Simulation summary

## La2Cu4InGa3 (space group P-4m2)
r2SCAN results
La 5d electron count per atom (filled states): 2.2
mean energy of the filled lanthanum 5d states measured from the Fermi level: -2.22 eV
La 4f electron count per atom (filled states): 0.1
mean energy of the filled lanthanum 4f states measured from the Fermi level: -1.68 eV
Cu 3d electron count per atom (filled states): 9.7
mean energy of the filled copper 3d states measured from the Fermi level: -3.16 eV

## Sc6SbO12 (space group R-3, no. 148)
r2SCAN results
Sc 3d electron count per atom (filled states): 1.2
mean energy of the filled scandium 3d states measured from the Fermi level: -2.35 eV
Sb 5s electron count per atom (filled states): 0.6
mean energy of the filled antimony 5s states measured from the Fermi level: -7.40 eV
Sb 5p electron count per atom (filled states): 1.0
mean energy of the filled antimony 5p states measured from the Fermi level: -4.35 eV

## LaFe5P3 (space group Cmcm, no. 63)
r2SCAN results
La 5d electron count per atom (filled states): 2.4
mean energy of the filled lanthanum 5d states measured from the Fermi level: -3.15 eV
La 4f electron count per atom (filled states): 0.2
mean energy of the filled lanthanum 4f states measured from the Fermi level: -1.83 eV
Fe 3d electron count per atom (filled states): 6.8
mean energy of the filled iron 3d states measured from the Fermi level: -2.88 eV

## ScRuAs (space group P-62m, no. 189)
r2SCAN results
Sc 3d electron count per atom (filled states): 1.9
mean energy of the filled scandium 3d states measured from the Fermi level: -2.78 eV
Ru 4d electron count per atom (filled states): 7.4
mean energy of the filled ruthenium 4d states measured from the Fermi level: -2.54 eV
As 4s electron count per atom (filled states): 1.5
mean energy of the filled arsenic 4s states measured from the Fermi level: -12.36 eV

## Ca8PtN4 (space group F-43m)
r2SCAN results
Pt 5d electron count per atom (filled states): 9.6
platinum 5d band centre (filled states only, valence band top at zero): -2.79 eV
N 2p electron count per atom (filled states): 4.9
nitrogen 2p band centre (filled states only, valence band top at zero): -1.71 eV

## Ni2ZrGa (space group P63/mmc, no. 194)
r2SCAN results
Ni 3d electron count per atom (filled states): 8.8
mean energy of the filled nickel 3d states measured from the Fermi level: -2.06 eV
Zr 4d electron count per atom (filled states): 3.1
mean energy of the filled zirconium 4d states measured from the Fermi level: -2.40 eV
Ga 4s electron count per atom (filled states): 1.2
mean energy of the filled gallium 4s states measured from the Fermi level: -7.23 eV

## Co2WAl (space group P4/mmm, no. 123)
r2SCAN results
Co 3d electron count per atom (filled states): 7.9
mean energy of the filled cobalt 3d states measured from the Fermi level: -2.62 eV
W 5d electron count per atom (filled states): 5.0
mean energy of the filled tungsten 5d states measured from the Fermi level: -3.22 eV
Al 3p electron count per atom (filled states): 2.5
mean energy of the filled aluminum 3p states measured from the Fermi level: -4.49 eV

## C2H5N3NaO4PS (space group P-1, no. 2)
r²SCAN+rVV10 results
C 2p electron count per atom (filled states): 1.6
carbon 2p band centre (filled states only, valence band top at zero): -7.00 eV
P 3p electron count per atom (filled states): 1.6
phosphorus 3p band centre (filled states only, valence band top at zero): -6.36 eV
O 2p electron count per atom (filled states): 4.8
oxygen 2p band centre (filled states only, valence band top at zero): -3.77 eV

## Mg2Pd3Cu (space group P4/mmm, no. 123)
r2SCAN results
Pd 4d electron count per atom (filled states): 9.6
mean energy of the filled palladium 4d states measured from the Fermi level: -3.18 eV
Cu 3d electron count per atom (filled states): 9.8
mean energy of the filled copper 3d states measured from the Fermi level: -2.20 eV

## Ra2AcSbO6 (space group R-3, no. 148)
r2SCAN results
Ac 6d electron count per atom (filled states): 1.4
actinium 6d band centre (filled states only, valence band top at zero): -2.43 eV
Ac 5f electron count per atom (filled states): 0.6
actinium 5f band centre (filled states only, valence band top at zero): -1.74 eV
Sb 5s electron count per atom (filled states): 0.7
antimony 5s band centre (filled states only, valence band top at zero): -6.68 eV

## KCa3RhO6 (space group R-3c, no. 167)
r2SCAN results
K 3p electron count per atom (filled states): 5.9
potassium 3p band centre (filled states only, valence band top at zero): -12.42 eV
Rh 4d electron count per atom (filled states): 6.7
rhodium 4d band centre (filled states only, valence band top at zero): -4.35 eV
O 2p electron count per atom (filled states): 5.1
oxygen 2p band centre (filled states only, valence band top at zero): -2.54 eV

## AgAu14Bi (space group P4/mmm)
r2SCAN results
Bi 6p electron count per atom (filled states): 3.3
mean energy of the filled bismuth 6p states measured from the Fermi level: -4.36 eV

## GdBiO2Br2 (space group P4mm, no. 99)
r²SCAN+rVV10 results
Gd 5d electron count per atom (filled states): 1.2
gadolinium 5d band centre (filled states only, valence band top at zero): -2.79 eV
Gd 4f electron count per atom (filled states): 7.1
gadolinium 4f band centre (filled states only, valence band top at zero): -3.22 eV
Bi 6s electron count per atom (filled states): 1.8
bismuth 6s band centre (filled states only, valence band top at zero): -8.21 eV

## TlNbOCl4 (space group Pbca, no. 61)
r²SCAN+rVV10 results
O 2p electron count per atom (filled states): 4.7
oxygen 2p band centre (filled states only, valence band top at zero): -3.17 eV
Cl 3p electron count per atom (filled states): 5.3
chlorine 3p band centre (filled states only, valence band top at zero): -1.86 eV

## CoFeF6 (space group P-1, no. 2)
r²SCAN+U results
Co 3d electron count per atom (filled states): 6.6
cobalt 3d band centre (filled states only, valence band top at zero): -4.38 eV
Fe 3d electron count per atom (filled states): 5.5
iron 3d band centre (filled states only, valence band top at zero): -5.09 eV
F 2p electron count per atom (filled states): 5.7
fluorine 2p band centre (filled states only, valence band top at zero): -2.32 eV

## Ca2Ni3PdSn4 (space group P-4m2, no. 115)
r2SCAN results
Ni 3d electron count per atom (filled states): 9.0
mean energy of the filled nickel 3d states measured from the Fermi level: -1.74 eV
Pd 4d electron count per atom (filled states): 9.4
mean energy of the filled palladium 4d states measured from the Fermi level: -3.45 eV
Sn 5s electron count per atom (filled states): 1.5
mean energy of the filled tin 5s states measured from the Fermi level: -7.68 eV

## Sr4Pd2Ag (space group Cm, no. 8)
r2SCAN results
Pd 4d electron count per atom (filled states): 9.7
mean energy of the filled palladium 4d states measured from the Fermi level: -2.69 eV
Ag 4d electron count per atom (filled states): 9.9
mean energy of the filled silver 4d states measured from the Fermi level: -5.08 eV

## Y2Be2FeSi2O10 (space group P21/c)
r²SCAN+U results
O 2p electron count per atom (filled states): 5.1
oxygen 2p band centre (filled states only, valence band top at zero): -4.18 eV

## Mg5Pt6Ag (space group Immm)
r2SCAN results
Pt 5d electron count per atom (filled states): 9.4
mean energy of the filled platinum 5d states measured from the Fermi level: -3.02 eV
Ag 4d electron count per atom (filled states): 9.8
mean energy of the filled silver 4d states measured from the Fermi level: -4.80 eV

## Ca2InBi6 (space group C2/m, no. 12)
r²SCAN+rVV10 results
In 5s electron count per atom (filled states): 1.5
mean energy of the filled indium 5s states measured from the Fermi level: -5.00 eV
In 5p electron count per atom (filled states): 2.0
Bi 6s electron count per atom (filled states): 1.9
mean energy of the filled bismuth 6s states measured from the Fermi level: -10.69 eV
Bi 6p electron count per atom (filled states): 3.4

## MgTiPtZn (space group F-43m, no. 216)
r2SCAN results
Ti 3d electron count per atom (filled states): 3.3
titanium 3d band centre (filled states only, valence band top at zero): -1.47 eV
Pt 5d electron count per atom (filled states): 9.0
platinum 5d band centre (filled states only, valence band top at zero): -3.65 eV
Zn 3d electron count per atom (filled states): 10
zinc 3d band centre (filled states only, valence band top at zero): -7.04 eV

## C12H17NO4 (space group P-1, no. 2)
r²SCAN+rVV10 results
N 2p electron count per atom (filled states): 3.4
nitrogen 2p band centre (filled states only, valence band top at zero): -6.42 eV

## CuAu4ZnAl2 (space group R-3m, no. 166)
r2SCAN results
Cu 3d electron count per atom (filled states): 9.8
mean energy of the filled copper 3d states measured from the Fermi level: -2.89 eV
Au 5d electron count per atom (filled states): 9.7
mean energy of the filled gold 5d states measured from the Fermi level: -5.65 eV
Zn 3d electron count per atom (filled states): 10
mean energy of the filled zinc 3d states measured from the Fermi level: -8.21 eV

## Y2PtGa3 (space group Cm, no. 8)
r2SCAN results
Y 4d electron count per atom (filled states): 2.0
mean energy of the filled yttrium 4d states measured from the Fermi level: -2.49 eV
Pt 5d electron count per atom (filled states): 8.9
mean energy of the filled platinum 5d states measured from the Fermi level: -3.53 eV
Ga 4s electron count per atom (filled states): 1.1
mean energy of the filled gallium 4s states measured from the Fermi level: -6.83 eV